compound  symmetry  method  average volume per atom [Å^3/atom]
WTiS₂Se₂  Cm, no. 8  PBE+D3(BJ)  19